| Compound | Space group | Method | Result |
|---|---|---|---|
| SnZnNa₂Se₃S | Cm | r²SCAN | average distance between S and its 4 nearest neighbours 2.563 angstrom; average distance between Se and its 4 nearest neighbours 2.672 angstrom |
| ZnCd₅Te₂S₂Se₂ | Cm | HSE | average distance between S and its 4 nearest neighbours 2.541 angstrom; average distance between Te and its 4 nearest neighbours 2.788 angstrom |
| SnCu₂BeSeS₃ | P1 | HSE | average distance between S and its 4 nearest neighbours 2.302 angstrom |
| Sc2TeS2 | Cc | r²SCAN | average distance between S and its 4 nearest neighbours 2.637 angstrom; average distance between Te and its 4 nearest neighbours 2.856 angstrom |
| HgCu₂GeTe₂SSe | Cm | r²SCAN | average distance between S and its 4 nearest neighbours 2.399 angstrom; average distance between Te and its 4 nearest neighbours 2.626 angstrom |
| MgCdS2 | Pc | r²SCAN | average distance between S and its 4 nearest neighbours 2.513 angstrom |
| PbHg2ZnTe3S | Pmm2 | r²SCAN | average distance between S and its 4 nearest neighbours 2.719 angstrom |
| MgCdZn2TeS3 | Cm | r²SCAN | average distance between S and its 4 nearest neighbours 2.450 angstrom; average distance between Te and its 4 nearest neighbours 2.652 angstrom |